{"formula": "C2SiTi3", "sg": "P63/mmc", "case": "Mg hopping between interstitial positions", "xc": "r²SCAN", "magnetic moment of Mg in the lowest-energy state [μB]": 0, "ground-state relaxation volume [Å³]": 16.3, "minimum Mg-Ti distance in the ground state [Å]": 2.76, "minimum Mg-Si distance in the ground state [Å]": 2.89}